HISS run on an O vacancy with added 2 F near the interface of amorphous HfO2 on amorphous InGaZn4O7, 0.6 Å into the amorphous InGaZn4O7 from interface 1 (remark: one site in one model; a nearby site is lower; a lower state of another sort isn't counted; includes a wider rearrangement of the stack; a lower structure may be missing; not checked against measurements) finished: passivation reaction energy (negative if exothermic) exchanging atoms with F2 molecules (Fermi level at mid-gap of amorphous InGaZn4O7) = -5.38 eV, passivation reaction energy (negative if exothermic) from 2 HF, releasing H2 (Fermi level at mid-gap of amorphous InGaZn4O7) = 0.70 eV
ωB97X-D3(BJ) run on the gas-phase reaction Si(CH3)2(N(CH3)2)2 + cyclo[NHSiH2NHSiH2] → Si(CH3)2(N(CH3)2)(NHSiH2NHSiH2N(CH3)2), second reactant: a molecular model of a silazane ring of two Si; surface modeled: silicon nitride finished: Hirshfeld charge on the less positive Si at the reaction site in the product = 0.39 e, Hirshfeld charge on the more positive Si at the reaction site in the product = 0.44 e